Simulation summary

V_O in a stack of (010) m-HfO<sub>2</sub> between (001) TiN electrodes, in m-HfO<sub>2</sub>, 9.9 Å from the outermost atomic plane of the electrode at interface 1, coordinated by 3 Hf, 9.4×10¹³ cm⁻² | LAK (remark: one site in one model) | charge state at the electrode's Fermi level 0.00 e | number of Bader electrons that the electrode gains from the defect -0.01
interstitial O in a TiN(001)/m-ZrO<sub>2</sub>(010)/TiN(001) stack, in monoclinic ZrO<sub>2</sub>, 9.2 Å from the outermost electrode plane at interface 2, 9.2×10¹³ cm⁻² | r2SCAN (remark: one site in one model; the defect moves or rebonds away from this site) | charge state at the electrode's Fermi level -2 e | number of Bader electrons that the electrode gains from the defect -0.76 | Bader charge of the O atom -1.30 e | length of the O atom's shortest bond, to Zr 2.02 Å